First-principles data

Crystal	System	Method	Remark	Average back-bond ICOHP to Cu before surface modification (bonds that stay intact, surface Cu that receives 2 added F) [eV]	Mean ICOHP of the intact Cu–Cu back bonds after modification, for surface Cu bonded to 2 added F [eV]
bare Cu(100) following fluorine adsorption, 15.8 × 10¹⁴ cm⁻² F added	1.01 nm² supercell	r2SCAN+rVV10	a rebuilt layer, which a real surface needn't reach; from a provisional projection	-0.89	-0.77